Computed values

- Zn/Zn(0001), single adatom at a B-type step: r²SCAN+rVV10 (remark: this method missed its lab check on metal adatoms) E_ads(step foot) relative to the gas-phase atom (negative = exothermic) -1.311 eV
- one Al adatom at the A step of Ti(0001), the step with a square microfacet: PBEsol (remark: the same calculation in r2SCAN+rVV10 missed its lab check on metal adatoms) E_ads(step foot) relative to the gas-phase atom (negative = exothermic) -4.473 eV
- single antimony adatom at the B-type step edge, with its triangular microfacet, on palladium (111): r²SCAN+rVV10 (remark: not checked against measurements; the slab's magnetism may be an artefact) E_ads(step foot) relative to the gas-phase atom (negative = exothermic) -5.483 eV
- single Al adatom at a B-type step on Al(111) with 50% Mn in the edge row, at every other site: PBEsol (remark: the same calculation in r2SCAN+rVV10 missed its lab check on metal adatoms; the added element's arrangement is assumed) E_ads(step foot) relative to the gas-phase atom (negative = exothermic) -3.784 eV
- a single Au adatom at a close-packed step of Ir(100): RPBE (remark: the same calculation in r2SCAN+rVV10 missed its lab check on metal adatoms) E_ads(step foot) relative to the gas-phase atom (negative = exothermic) -3.008 eV
- one Ni adatom at the A step of Os(0001), the step with a square microfacet: r²SCAN+rVV10 (remark: this method missed its lab check on metal adatoms) E_ads(step foot) relative to the gas-phase atom (negative = exothermic) -5.396 eV
- a single Zn adatom at an A step (with a square microfacet) of Au(111): RPBE (remark: the same calculation in r2SCAN+rVV10 missed its lab check on metal adatoms) E_ads(step foot) relative to the gas-phase atom (negative = exothermic) -1.171 eV